We ran r2SCAN+rVV10 on Cr2 O1 Se4 Si1 (C2/m) and found that its volume is 21.4 Å³ per atom.
We ran r2SCAN+U on Al2 Co1 Mg3 O8 (C2/m) and found that its volume is 9.7 Å³ per atom.